{"compound": "TiCu2Al", "space_group": "Fm-3m", "system": "Ga substituting for Ti, 1 in 8", "method": "DFT (r2SCAN)", "lattice constant a [Å]": 5.981, "mean dopant-site bond length (CN = 8) [Å]": 2.525, "volume change per atom [%]": 0.039}
{"compound": "ReSTe", "space_group": "#2", "system": "sheet, 3L", "method": "HSE06+D3", "theoretical lowest direct band-gap energy E_dir [eV]": 1.556}
{"compound": "CaGe₂O₅", "space_group": "#2", "system": "Ca-site Sr, on 1 of 4 sublattice sites", "method": "DFT (r2SCAN)", "lattice constant a [Å]": 5.465, "b lattice parameter [Å]": 5.561, "unit-cell edge length c [Å]": 6.893, "mean dopant-site bond length (CN = 8) [Å]": 2.560, "volume change per atom [%]": 1.522}
{"compound": "Na3SmBr6", "space_group": "R-3", "method": "hybrid DFT (HSE06)", "largest atomic spin magnetic moment [μ_B]": 5.047}
{"compound": "ordered MgHf₁.₅Ti₀.₅O₅", "space_group": "#8", "method": "r2SCAN-L", "remark": "doubtful: it includes the strain energy of another functional's geometry", "E_f [eV atom⁻¹]": -3.43}
{"compound": "γ-dinickel orthosilicate", "system": "Ni-site P, on 1 of 8 sublattice sites", "method": "HISS", "theoretical largest energy gap near the Fermi level [eV]": 3.337, "theoretical energy separation between the highest filled and lowest empty states [eV]": 3.337, "total spin moment per cell [μ_B]": 13, "largest atomic spin magnetic moment [μ_B]": 1.779}
{"compound": "ordered MgAl₀.₅Ga₁.₅O₄", "space_group": "#166", "method": "hybrid DFT (HSE06)", "compression modulus [GPa]": 191}
{"compound": "chalcopyrite MgSiAs2", "space_group": "I-42d", "system": "Cu substituting for Mg, 1 in 16", "method": "DFT (r2SCAN)", "ΔE_sub [eV]": 1.99}
{"compound": "NbW₄Mo₂", "space_group": "#42", "system": "(0 1 0)-oriented surface, 8.9 Å thin film", "method": "hybrid DFT (HSE06)", "remark": "doubtful: it includes the strain energy of another functional's geometry", "surface formation energy [J m⁻²]": 3.46}
{"compound": "VTaNbC₃", "space_group": "#156", "method": "DFT-PBEsol", "DOS near E_F (about ±0.4 eV) [states/eV per atom]": 0.411, "isotropic shear modulus μ (Hill approximation) [GPa]": 218.3, "polycrystalline Young's modulus (Hill) [GPa]": 535.1, "stiffness matrix element C11 [GPa]": 602.2, "stiffness matrix element C12 [GPa]": 173.6, "stiffness matrix element C13 [GPa]": 201.6}
{"compound": "Ca₂PtNi₃", "space_group": "#166", "system": "neutral interstitial C atom, 24 atoms per supercell, pure elements as reference", "method": "hybrid DFT (HSE06)", "remark": "doubtful: it includes the strain energy of another functional's geometry", "energy of formation [eV]": 0.19}
{"compound": "Al2NP", "space_group": "P-4m2", "system": "Ge substituting for N, 1 in 8", "method": "hybrid DFT (HSE06)", "DOS near E_F (about ±0.4 eV) [states/eV per atom]": 0.087}
{"compound": "ScAuAg", "space_group": "#123", "system": "(1 1 0)-oriented surface, 5.0 Å thin film", "method": "DFT (r2SCAN)", "workfunction [eV]": 3.88}
{"compound": "ordered Ge₀.₇₅Si₀.₂₅", "space_group": "#122", "system": "(1 1 0)-oriented surface, H-terminated 15.9 Å slab", "method": "hybrid DFT (HSE06)", "theoretical lowest direct band-gap energy E_dir [eV]": 1.429, "γ (relative to bulk and molecular H₂) [J m⁻²]": 0.267}
{"compound": "Bi₂Sb₄Te₉", "space_group": "#156", "system": "Sb-site Sn (site 2 of 4), on 1 of 12 sublattice sites", "method": "SevenNet-0+D3(BJ) (machine-learned potential)", "ΔE_sub [eV]": -0.33}
{"compound": "WRu₂Al", "space_group": "#225", "system": "(1 1 0)-oriented surface, 8.6 Å thin film", "method": "vdW-DF-cx", "DOS near E_F (about ±0.2 eV) [states/eV per atom]": 0.680}
{"compound": "Ra₂YOsO₆", "space_group": "#225", "system": "Ra-site Ba, on 1 of 8 sublattice sites", "method": "DFT (r2SCAN)", "remark": "not the ground state", "ΔE_sub [eV]": -0.34}
{"compound": "La2IrGe3", "space_group": "P6/mmm", "system": "Cu substituting for Ir, 1 in 4", "method": "hybrid DFT (HSE06)", "ΔE_sub [eV]": 0.71}
{"compound": "YIrGa", "space_group": "#62", "system": "Y-site Sc, on 1 of 8 sublattice sites", "method": "DFT (r2SCAN)", "DOS near E_F (about ±0.4 eV) [states/eV per atom]": 0.551}
{"compound": "KHO", "space_group": "#14", "system": "(0 1 0)-oriented surface, 3.9 Å thin film", "method": "HSEsol", "remark": "doubtful: it includes the strain energy of another functional's geometry", "surface formation energy [J m⁻²]": 0.22}
{"compound": "ordered CaPd₂Sn₀.₅Ge₁.₅", "space_group": "#21", "system": "Ge-site Ga (4-fold site), on 1 of 9 sublattice sites", "method": "r2SCAN+SOC", "DOS near E_F (about ±0.4 eV) [states/eV per atom]": 0.438}
{"compound": "ordered ZnSe₀.₁₂₅Te₀.₈₇₅", "space_group": "#156", "system": "neutral vacancy on the Te sublattice (site 4 of 7), 48 atoms/cell", "method": "r2SCAN0", "theoretical largest energy gap near the Fermi level [eV]": 2.416, "theoretical energy separation between the highest filled and lowest empty states [eV]": 2.416}
{"compound": "Zr₃S", "space_group": "#82", "method": "hybrid DFT (HSE06)", "DOS near E_F (about ±0.4 eV) [states/eV per atom]": 0.586}
{"compound": "Ca₃Mg₄Y₂", "space_group": "#164", "system": "(101̄0)-oriented surface, 9.5 Å thin film", "method": "r2SCAN+SOC", "DOS near E_F (about ±0.2 eV) [states/eV per atom]": 1.075}